{"compound": "near-interface Si dangling bond with two Si and one Ge back-bonds at SiO2 on Si-strained Si0.5Ge0.5(001)", "system": "0.8 Å into the Si0.5Ge0.5 from interface 2, total charge 0, reaction: Si-H + H′2 → Si-H′ + HH′", "method": "HISS", "remark": "one path at one site in one model; the same calculation in HSE06 missed its lab check", "forward reaction barrier [eV]": 2.55, "barrier height for the reverse reaction [eV]": 2.18, "reaction energy ΔEr (EFS − EIS) [eV]": 0.38}
{"compound": "O vacancy near the interface of SiO2 deposited on the polar faces of Al0.25Ga0.75N", "system": "5.9 Å into the amorphous SiO2 from interface 1, the metal face, (0001), of Al0.25Ga0.75N against SiO2, total charge +1, reaction: among the atoms of Si-H-Si, a step that breaks O-Si and Si-H and forms Ga-O and O-H", "method": "HISS", "remark": "one path at one site in one model; a more direct path may be much lower; may include a change elsewhere in the stack; more than one step, with one saddle converged; not checked against measurements", "forward reaction barrier [eV]": 3.86, "barrier height for the reverse reaction [eV]": 0.59}
{"compound": "an O vacancy near the interface of SiO2 on the polar faces of GaN", "system": "3.0 Å into the amorphous SiO2 from interface 1, the Ga face, (0001), of GaN against SiO2, total charge 0, reaction: among the atoms of Si-Si + a free H atom, a step that breaks Ga-O and forms Si-H", "method": "HSE06", "remark": "one path at one site in one model; a more direct path may be much lower; the start was held apart, and is no minimum; a doubtful saddle; no saddle lies above both ends; not checked against measurements", "forward reaction barrier [eV]": 0.00}
{"compound": "an O vacancy near the interface of Al-doped HfO2/SiO2 on Si(001)", "system": "0.8 Å into the amorphous SiO2 from interface 2, the first interface of SiO2 with HfO2, total charge +1, reaction: among the atoms of Si-H-Si, a step that breaks Si-H, O-Si and Hf-O and forms Si-Si, O-Hf, O-Hf, O-H, O-Hf and O-Al", "method": "r²SCAN", "remark": "one path at one site in one model; a more direct path may be much lower; the start differs between HSE06 and r2SCAN; not checked against measurements", "forward reaction barrier [eV]": 1.89}
{"compound": "a C dangling bond (backed by three Si) near the interface of SiO2 on the polar faces of 4H-SiC", "system": "0.8 Å into the 4H-SiC from interface 2, the C face, (000-1), of 4H-SiC against SiO2, total charge +1, reaction: among the atoms of C-H + H on an anion, a step that breaks O-H and forms C-H", "method": "HISS", "remark": "one path at one site in one model; a more direct path may be much lower; the reactants have a lower arrangement; the same calculation in HSE06 missed its lab check", "forward reaction barrier [eV]": 1.65}